With HSE06 hybrid DFT, we obtain for H_i–Mg_C in cubic diamond (carbon) (charge +1, spin 1, about C3v symmetry, nucleus: C with 1 H at 1.01 Å and 3 C at 1.51 Å, 2.94 Å from the atom with the most spin) a principal ¹³C hyperfine value (smallest in size) of -8.01 MHz, a principal ¹³C hyperfine value (middle in size) of -8.01 MHz, a principal ¹³C hyperfine value (largest in size) of -9.39 MHz and a core-polarization part of the isotropic ¹³C hyperfine coupling of 0.36 MHz.